First-principles data

Hf₃Ge₂ (P4/mbm, #127), lithium substitutional on hafnium (4-fold site), 1 out of 18 by BEEF-vdW (remark: doubtful: it includes the strain energy of another functional's geometry) → substitution energy 1.11 eV
ordered AlP₀.₄As₀.₄Sb₀.₂ (Cm, #8), (010) surface, t_film = 4.0 Å by BEEF-vdW → calculated band gap 2.04 eV